[r2SCAN ΔSCF on r2SCAN+rVV10 geometries] (2×2) phase of fcc-site O on Ir(111) at 1/4 ML coverage, surface Ir atom (bonded to H and 9 Ir; 1.2 Å below the adsorbate-free surface's top heavy atom) beside intact adsorbed SiMe4, adsorbate coverage of 0.98 per nm² (remark: its lab check passed, but had no case like this): core-level Ir 4f7/2 binding energy (from the Fermi level, calibrated to one measured line) = 60.32 eV, core-level Ir 4f7/2 binding-energy shift (relative to the substrate's own line) = -0.49 eV, initial-state part of the Ir 4f7/2 shift (relative to the substrate's own line) = -0.52 eV, final-state (screening) part of the Ir 4f7/2 shift (relative to the substrate's own line) = 0.03 eV